Simulation summary

Compound; Space group; System; Theory; Remark; Result
W segregated to the coincidence interface between Ru(0001) and Si-terminated 3C-SiC(111); -; one solute atom per 0.76 nm², matched at 4:3 surface cells, rotated by 30°, SiC strained by 1.4% and 1.4%; r2SCAN meta-GGA; "this method missed its lab check; an idealized interface, with no sites tried inside the SiC"; "Rice-Wang change in work of separation per solute atom, solute on the Ru fracture surface (negative if embrittling) -0.04 eV; Δ(2γ_int), solute on the Ru fracture surface -0.01 J m-2"
metal–insulator–metal stack of o-Hf0.5Zr0.5O2 and two W(001) contacts, enriched in oxygen by 6.0 atoms per nm²; -; "Hf atom (bonded to 7 O at 2.09 to 2.27 Å; 2.3 Å from the defect's centre; 2.8 Å into the orthorhombic Hf0.5Zr0.5O2 from the electrode's outer plane that the polarization points away from) at an O vacancy (3.9 Å into the orthorhombic Hf0.5Zr0.5O2 from the electrode's outer plane that the polarization points away from) in a stack"; r2SCAN ΔSCF; "atoms' shifts narrowly missed their lab check; one small model of the interface; the stack has a lower, rebuilt form; includes a wider rearrangement of the stack; a final state screened by an electron from the metal, up to 1 eV under the poorly screened one; the shift's zero is unsure by a few tenths of an eV; the frozen core made Hf's shifts 21% too large in test molecules"; core-level Hf 4f binding-energy shift (relative to the mean line 3 to 5.5 Å from the metal in the orthorhombic Hf0.5Zr0.5O2 without the defect) -0.12 eV
rutile TiO2 with 1 Ti replaced by Si in a supercell of 8 formula units; -; (101) film clamped to the lattice of SnO2, space group P1; r2SCAN+rVV10; not checked against measurements; "strain energy relative to the unstrained cell 132.2 meV per formula unit; average in-plane stress (tensile positive) 10.4 GPa; ε_in-plane imposed through the basal lattice constant (tensile strain positive) 4.58 %; in-plane film strain due to the mismatch in c (positive if tensile) 9.58 %"
H_i point defect near the interface of a-Al2O3 on a-InGaZnO4; -; 4.5 Å into the amorphous InGaZnO4 from interface 1, bonded to 1 O at charge +1, bonded to 1 Ga at charge -1, Fermi level at the VBM of amorphous InGaZnO4, against H2 molecules; HISS; "one site in one model; its depth differs with its charge; not checked against measurements"; defect formation energy in charge state +1 -3.89 eV
Si(001) surface with a 2×1 surface unit cell and Cl termination; -; "reaction PH3(g) + Cl* → PH2* + HCl(g) (exchange with a surface group; the two bonds swap partners) at a surface Ge atom next to Ge, 2.36 nm² cell"; HSE06-D3(BJ)//r2SCAN+rVV10; not checked against measurements; "E_a from the adsorbed state 0.61 eV; transition state energy with respect to the isolated reactants 0.43 eV; reverse barrier from an intermediate 0.31 eV"
amorphous In-Ga-Zn-O (In:Ga:Zn = 3:1:2); -; "O atom (bonded to 2 In and 2 Zn; 3.76 Å from the defect) at an O vacancy (charge 0; the missing O was bonded to 3 In; nearest metals In at 1.3 Å, In at 1.9 Å, In at 2.6 Å, In at 3.6 Å and Zn at 3.8 Å)"; LAK on r2SCAN geometries; "such values missed their lab check; a learned potential made the glass"; C_Q(¹⁷O) 2.04 MHz
gas-phase dissociation RhCp(C2Me2)(CO)⁺ → RhCp(C2Me2) + CO⁺; -; C2Me2: 2-butyne; ωB97M-V//ωB97X-D3(BJ); not checked against measurements; dissociation energy at 0 K 8.69 eV
monoclinic HfO2; P21/c; C on O's site next to N on O's site, charge +1, on the O site with 3 Hf at 2.04 to 2.14 Å, atom: Hf with 5 O at 2.10 to 2.16 Å, 1 N at 2.12 Å and 1 C at 2.31 Å, 2.1 Å from the defect; PBEsol ΔSCF on r2SCAN geometries; "such values missed their lab check, which had only other elements; the frozen core may make Hf's shifts 10 to 20% too large"; ΔE_B(Hf 4f) relative to the perfect crystal -0.35 eV
Ga(OH)2(H2O)-OGa(OH)2(H2O) + 2 HF reaction (aqueous, Ga-O cleavage, Ga2O3 cluster model); -; 3 further explicit waters, etchant at 1 mol/L, its parts already together, a path on which the metal first binds the new group; ωB97M-V/SMD//B3LYP-D4; "this method missed its lab check; the change with temperature is unreliable; the metal has fewer neighbors than in many solids, so may react far more easily than its film; the metal may hold too few waters; ωB97M-V's barriers on metals are below measured ones; forms with a further bridge, which can be much lower, were left out"; "ΔG‡ at 80 °C (maximum rise in G from the reactants or any prior minimum) 49.9 kJ mol⁻¹; per-bond log10 TST rate (rate in s⁻¹) for 1 M preassociated etchant at T = 80 °C 5.5"
Y_Hf in the TiN(001)–m-HfO2(010)–TiN(001) capacitor stack; -; 2.8 Å from the electrode's outer plane at interface 1, at a site bonded to 7 O, 9.4×10¹³ per cm²; LAK; "one site in one model; only its sign was checked against measurements"; electron Schottky barrier shift (positive if the effective work function rises) 0.26 eV
Pt substituting for one Ti atom at a depth of 4.2 Å in Al-terminated γ-TiAl(110); -; indices of the four-atom cell; BEEF-vdW on rescaled rev-vdW-DF2 geometries; the same calculation in rev-vdW-DF2 missed its lab check on pure metals; substitution energy of Pt for Ti relative to bulk Pt and bulk Ti -0.77 eV
CNH2(ads) on Co(0001); -; -; r2SCAN+rVV10//rev-vdW-DF2; the same calculation in rev-vdW-DF2 missed its lab check; ΔE_form with CH4, NH3 and H2 gases as the energy reference 1.48 eV